1. Li5CuSbAs [Pmma, No. 51]: r2SCAN net moment 0.0 μB/atom
2. cesium tantalate [P4mm, No. 99]: r2SCAN net moment 0.0 μB/atom
3. Hg3BeTe2Cl4 [P3m1, No. 156]: r2SCAN+rVV10 volume 30 Å³/atom
4. BeThO3 [Pm-3m, No. 221]: r2SCAN density 9.94 g/cm³, energy above competing phases 395 meV/atom, cohesive energy 6.96 eV/atom